DFT results

amorphous In-Ga-Zn oxide (In:Ga:Zn = 10:1:1), Zn atom (bonded to 3 O; to 4 O without the defect; 3.47 Å from the defect) at an O vacancy with one H 2.6 Å away (charge -1; as H on metal; the missing O was bonded to 3 In; the metals nearest to the vacant site are In at 1.9 Å, In at 2.2 Å, In at 2.3 Å, In at 2.9 Å and Zn at 3.2 Å) | r2SCAN meta-GGA (remark: not checked against measurements; a learned potential made the glass; it may ionize in a larger cell; metals trap two of the electrons, and in HSE06 such forms are almost never as stable as charge +1; without the cell's charged background, about 0.2 eV higher per unit of positive charge; with the core hole its sign may differ) | initial-state Zn 1s binding-energy shift (relative to its element's mean in the defect-free film): 0.36 eV | initial-state Zn 1s binding-energy shift (relative to the same atom without the defect): 0.10 eV
reaction Rh(cod)(Cp)* → Rh(cyclo[CCHCHCHCH])(cod)* + H* on Rh(111) precovered with 7.6 O per nm², 1.57 nm² cell, cod: 1,5-cyclooctadiene | rev-vdW-DF2 (remark: this method missed its lab check on clean surfaces' barriers; the layer rearranges into a higher form than its reference, and a lower one may exist; the layer has a lower arrangement that the search missed; the search may have missed a lower arrangement of the layer) | activation barrier from the adsorbed reactant: 0.58 eV
near-interface Ge vacancy in pseudomorphic Ge on Si(001), 5.1 Å deep on the Ge side of interface 1, 4 Ge bonds at the site | HISS (remark: one site in one model; the same calculation in HSE06 missed its lab check) | transition level above valence band of Ge (0/-1): 0.22 eV | transition level above valence band of Ge (-1/-2): 0.50 eV
MgO (magnesium oxide), Ti–vacancy complex (TiMg–VO), charge 0, spin 1, about C4v symmetry, nucleus: Mg with 5 O at 2.09 to 2.12 Å, 2.9 Å from the atom with the most spin, mean of 4 alike | PBEsol on HSE06 geometries | quadrupole coupling eQVzz/h of ²⁵Mg: -1.14 MHz | net spin on the atom (in its Voronoi cell): 0.051 electrons
hydroxylated monoclinic ZrO2(-111), with 4.5 bridging OH per nm², ordered monolayer of the silanetriol C18H40O3Si (O-H* + R-Si(OH)3 → O-Si(OH)2R* + H2O, R = octadecyl), 4.51 molecules per nm², 2 per cell | optB88-vdW on rev-vdW-DF2 geometries (remark: not checked against measurements; the silanes aren't cross-linked; includes a rearrangement of the surface) | reaction energy per molecule (from the uncoated surface and the gas, negative if favourable): -3.12 eV
HfO4Si (I4_1/amd, #141), N–Ti complex (NO–TiHf), most stable geometry for each charge state | r2SCAN meta-GGA (remark: the supercell may bias an open shell's anisotropy; not checked against measurements) | slope of the formation energy with tensile biaxial strain in the (001) plane (charge 0): 115 meV/% | slope of the formation energy with tensile strain under uniaxial stress along [100] (charge 0, minimum over orientations): 40 meV/% | slope of the formation energy with tensile strain under uniaxial stress along [100] (charge 0, maximum over orientations): 70 meV/%
the aqueous cleavage of the Si-Si bond of Si(OH)3-Si(GeH3)3 (a cluster model of SiGe) by HF, 3 further explicit waters, etchant at 1 mol/L, associative path | r2SCAN-D4/SMD//B3LYP-D4 (remark: this method missed its lab check; the change with temperature is unreliable) | log10 of the Eyring rate per bond in s⁻¹ (80 °C, 1 mol/L of etchant): 3.2
added Ca atom in a-Ta3N5, q = +2, mean over supercells | DD-PBE0 on r2SCAN geometries (remark: not checked against measurements; a learned potential made the glass; a lower path may be missing) | barrier to migrate 10 Å from its lowest site: 4.96 eV